Computed values

Q: What does r2SCAN give for orthorhombic Hf2AsPS2 (Imm2)?
A: The color coordinate L* is 69, the colour parameter a* is -4, the yellowness (b*) is -3 and the C*ab is 5.

Q: What does r2SCAN give for orthorhombic Al6GaAg2 (Immm)?
A: The color coordinate L* is 92, the colour parameter a* is 0.00, the yellowness (b*) is -1 and the C*ab is 1.

Q: What does r2SCAN give for tetragonal Ru2VTa (P4/mmm)?
A: The color coordinate L* is 81, the colour parameter a* is 1, the yellowness (b*) is -3 and the C*ab is 3.

Q: What does r2SCAN give for tetragonal Ag5RbSe3 (P4/nbm)?
A: The color coordinate L* is 61, the colour parameter a* is -1, the yellowness (b*) is -2 and the C*ab is 2.

Task: estimate the r2SCAN result for orthorhombic Al2MgLa2 (Cmmm).
Answer: color coordinate L* 80, colour parameter a* -1, yellowness (b*) 2 and C*ab 2

Task: estimate the r2SCAN result for Ca5AgIn4 (P4/mmm).
Answer: color coordinate L* 80, colour parameter a* 7, yellowness (b*) 4 and C*ab 8

Task: estimate the r2SCAN result for tetragonal Ir4Ni5Si4 (I4/m).
Answer: color coordinate L* 79, colour parameter a* 2, yellowness (b*) 4 and C*ab 4

Q: What does r2SCAN+rVV10 give for orthorhombic KCs2Te3 (Cmcm)?
A: The color coordinate L* is 61, the colour parameter a* is 12, the yellowness (b*) is 23 and the C*ab is 26.

Q: What does r2SCAN+rVV10 give for rhombohedral Co3NiTe8 (R-3m)?
A: The color coordinate L* is 75, the colour parameter a* is -2, the yellowness (b*) is 6 and the C*ab is 6.

Task: estimate the r2SCAN result for Pd6CuAl5 (Immm).
Answer: color coordinate L* 81, colour parameter a* 4, yellowness (b*) 29 and C*ab 29

Q: What does r2SCAN give for tetragonal Ga3Zn5Sr2 (P-4m2)?
A: The color coordinate L* is 82, the colour parameter a* is 6, the yellowness (b*) is 3 and the C*ab is 7.

Q: What does r2SCAN give for MgZrRhCu (F-43m)?
A: The color coordinate L* is 70, the colour parameter a* is 0.00, the yellowness (b*) is -10 and the C*ab is 11.